DFT results

filled skutterudite Fe4ThP12, neutral Th-on-Fe antisite, 34 atoms/cell | PBEsol | avg. 1NN radial relaxation around the defect (+ outward, − inward): 0.361 angstrom | displacement d_max of the most displaced host atom: 1.041 angstrom
Al3RhIr2Zr3 (space group #157), neutral Al vacancy defect, 27 atoms/cell | r2SCAN | avg. 1NN radial relaxation around the defect (+ outward, − inward): 0.008 angstrom | displacement d_max of the most displaced host atom: 0.208 angstrom